DFT results

r2SCAN+SOC run on ZrNiGe (space group P4/nmm), Ge-site Bi (Bi_Ge), 1/8 substitution finished: substitution energy = 1.85 eV
HSEsol run on TiNb₅W₂Co₄ (space group I4/mmm) (remark: doubtful: it includes the strain energy of another functional's geometry) finished: energy of mixing from Ti3WCo2 and Nb3WCo2 in the P4/mmm structure = -37.59 meV/atom
HSE06 run on HfSnSi₂O₈ (space group Cmmm), neutral Hf-on-Si antisite (Hf_Si), 24-atom supercell, referenced to the pure elements (remark: doubtful) finished: formation energy = -2.20 eV
rev-vdW-DF2 run on PtPd₃P (space group C2/m) finished: density of states within about 0.2 eV of the Fermi level = 0.467 states/eV per atom
LDA run on GaAlS3 (space group Pnma), (010) surface, 5.3 Å film finished: electron affinity = 4.29 eV
HSE06 run on Mg4Au3Ga (space group P4/mmm), (110) surface, 9.3 Å film finished: calculated band gap = 0.00 eV
BLYP run on ordered Sn₀.₂₅Si₀.₇₅ (space group P4̄m2), neutral Si-site vacancy (V_Si) (site 1 of 5), 24 atoms per supercell finished: calculated gap between filled and empty levels = 0.000 eV
PBEsol run on YbAl₂Si₂ (space group P3̄m1), neutral Al-site vacancy (V_Al), 30-atom supercell, referenced to the pure elements finished: formation energy = 2.06 eV